First-principles data

| crystal | system | theory | remark | transition level above valence band of amorphous In2O3 (+1/-1) [eV] |
|---|---|---|---|---|
| Al_In + F near the interface of amorphous HfO2 on amorphous In2O3 | d_int = 3.0 Å (in a-In2O3, from interface #1) | TASK | one site in one model; the glass itself may hold the carrier; includes a wider rearrangement of the stack; involves a charge at which the stack's own anions bond to each other; the same calculation in HSE06 missed its lab check | 0.16 |